DFT results

gas-phase silylation Co(acac)2 + Si2H6 → Co(SiH3)(acac) + SiH3OC(CH3)(CHC(CH3)(O)), acac: acetylacetonate by transition-state theory with Eckart tunneling on r²SCAN-D4//ωB97X-D3(BJ) (remark: not checked against measurements) => log10 k_HPL at 100 °C (k in cm³/molecule/s) -29.2, log10 k_HPL at 200 °C (k in cm³/molecule/s) -26.1, log10 k_HPL at 300 °C (k in cm³/molecule/s) -24.1, log10 k_HPL at 400 °C (k in cm³/molecule/s) -22.7
shorted Hf0.5Zr0.5O2-based FeCAP (Pca21 phase, (111) orientation) with Rh(111) electrodes, 6 cation planes thick, ordered alloy, fcc Rh strained to fit the film, abrupt single-domain model, polarization counted from cubic fluorite, with 1/2 O removed for each outermost cation at its top interface by PBEsol with a finer k-mesh on r²SCAN+rVV10 geometries (remark: not checked against measurements) => energy difference between polarization states (up minus down) -0.03 J/m²
dissociation of adsorbed N2H4 into NH2NH* and H* on Rh(211) bearing 1.7 hexafluoroacetylacetonate per nm², 1.78 nm² cell, hfac: hexafluoroacetylacetonate by harmonic transition-state theory on rev-vdW-DF2 (remark: this method missed its lab check on clean surfaces' barriers; the layer has a lower arrangement that the search missed; the barrier may be too high, as the path starts above the reactants' lowest state; the layer rearranges into a higher form than its reference, and a lower one may exist; the search may have missed a lower arrangement of the layer; any barrier to entering the layer is left out) => log10 of the reactive sticking probability at 300 °C, assuming no blocking by the layer 0.0
cubic GaP, vacancy-assisted diffusion of substitutional hafnium on gallium sites, path: the lowest for long-range travel, charge -2 by r2SCAN meta-GGA (remark: a rival form or path lies close; not checked against measurements) => pressure derivative of the migration barrier, dE_m/dP 6.3 Å^3, biaxial strain sensitivity of the activation energy for migration, (001) plane, tension positive, signed minimum over orientations -95 meV/%, biaxial strain sensitivity of the activation energy for migration, (001) plane, tension positive, signed maximum over orientations 24 meV/%, minimum strain derivative of the migration barrier over orientations, uniaxial stress along [110] (tensile strain positive) -58 meV/%, maximum strain derivative of the migration barrier over orientations, uniaxial stress along [110] (tensile strain positive) 41 meV/%
O2 adsorbed on bare monoclinic WO3(001), coverage 0.92 per nm², intact by r²SCAN+rVV10 => Q_Bader(adsorbate), net 0.01 e, ΔE_vac on adsorption -0.18 eV, absolute Hirshfeld spin moment of the adsorbate 1.95 Bohr magnetons
Au-Al compound AuAl2 (Fm-3m, No. 225), molybdenum at the gold position (Mo_Au) by optB86b-vdW on r²SCAN geometries (remark: not checked against measurements) => heat of solution of molybdenum (references: bulk Mo and bulk Au) 2.92 eV
bare Co(0001), ordered monolayer of the thiol C11H25NS (R-SH → RS* + ½ H2, R = 11-aminoundecyl), 3.81 molecules per nm², 1 per cell by BEEF-vdW on rev-vdW-DF2 geometries (remark: this kind of calculation missed its lab check; such changes were mostly too negative) => work function change upon coating -1.88 eV
TiAl (P4/mmm), L10 structure, in biaxial tension in (001), equal strains in the plane, free along its normal by r2SCAN meta-GGA (remark: run without spin, though a magnetic state lies lower at the highest stress) => smallest elastic wave modulus when biaxially strained by 4% 31.2 GPa, smallest elastic wave modulus when biaxially strained by 6% 24.5 GPa